Calculations on SeF6 (R-3, no. 148) with HSE06+D3 yield a mean atomic volume of 15 Å3/atom.